Computed values

Li5Mn3F12 (P1) by r²SCAN+U → heat of formation -3.01 eV atom⁻¹
Bi (I4/mcm) by r²SCAN+rVV10 → heat of formation 0.11 eV atom⁻¹
Ag2TeI6 (C2/m) by r2SCAN → heat of formation -0.21 eV atom⁻¹
TlCr3O8 (C2/m) by r2SCAN → heat of formation -1.88 eV atom⁻¹
Mg3W2Cl12 (P-31m) by r²SCAN+rVV10 → heat of formation -1.61 eV atom⁻¹
Cs4Na2Se3 (C2/m) by PBE → heat of formation -1.00 eV atom⁻¹
U2RuC2 (I4/mmm) by r2SCAN → heat of formation -0.33 eV atom⁻¹
LaOs4B4 (P4_2/n) by PBE → heat of formation -0.38 eV atom⁻¹
BaAg2SnTe4 (I222) by r2SCAN → heat of formation -0.66 eV atom⁻¹
CuCdBS3 (Cm) by HSEsol → heat of formation -0.53 eV atom⁻¹
CaPdH2 (P4/mmm) by PBE → heat of formation -0.56 eV atom⁻¹
ordered W1.5Mo0.5B (Cmmm), spin polarization neglected by r2SCAN → heat of formation -0.28 eV atom⁻¹
Rb2SiF6 (Fm-3m) by r²SCAN0 → heat of formation -3.51 eV atom⁻¹; vs measured: formation enthalpy -678.4 kcal/mol (298 K)
Ca4NiCo2O9 (P1) by r2SCAN → heat of formation -2.20 eV atom⁻¹
K2Ge2O5 (Pbcn), no spin by r²SCAN+U → heat of formation -1.96 eV atom⁻¹
MoS2 (P-3m1) by PBE → heat of formation -0.61 eV atom⁻¹; vs measured: MoS2 (P63/mmc): formation enthalpy -276.1 kJ/mol, or -0.9539 eV/atom (single crystal, 298 K)
Al2B2P2O11 (C2) by r2SCAN → heat of formation -2.72 eV atom⁻¹
Pb2WO5 (C2/m) by r2SCAN → heat of formation -1.87 eV atom⁻¹
TlCu4S3 (P4/mmm) by r2SCAN → heat of formation -0.30 eV atom⁻¹
CsTcO4 (I4_1/a) by PBE → heat of formation -1.78 eV atom⁻¹
LaRhTl5 (P4/mmm) by r2SCAN → heat of formation -0.29 eV atom⁻¹
Nd2LuO4Br (P4/nbm) by PBE → heat of formation -3.04 eV atom⁻¹
Ce2U4Co9B4 (P6/mmm) by r2SCAN → heat of formation -0.22 eV atom⁻¹
Dy2O2IBr (Pmma) by PBE → heat of formation -2.84 eV atom⁻¹